Simulation summary

We ran r2SCAN on Sr2PdNi3As4 (P-4m2) and found that its unit-cell parameter a is 4.286 Å and its lattice constant c is 9.695 Å.
We ran r2SCAN on the point defect As_Se in tetragonal BeCu2SiSe4 (I-42m) (5% As substitution) and found that its unit-cell parameter a is 5.301 Å, its lattice constant c is 11.22 Å, its ⟨d⟩ from the doped site to its 4 NNs is 2.298 Å and its change in average atomic volume is -0.003 %.